[r2SCAN] CN2Nb3(010) in Amm2, 13.7 Å thick: DOS within ~0.2 eV of E_F = 0.405 states/eV per atom
[PBE] PdPtSn8(100) in C222, 9.8 Å thick: DOS within ~0.2 eV of E_F = 0.406 states/eV per atom
[LDA] NiSb2 (nickel diantimonide) in Pnnm, (010) surface, 15.7 Å thick: DOS within ~0.2 eV of E_F = 0.492 states/eV per atom
[PBE] FeSb2 in Pnnm, (001) surface, 7.8 Å film (remark: doubtful): DOS within ~0.2 eV of E_F = 0.818 states/eV per atom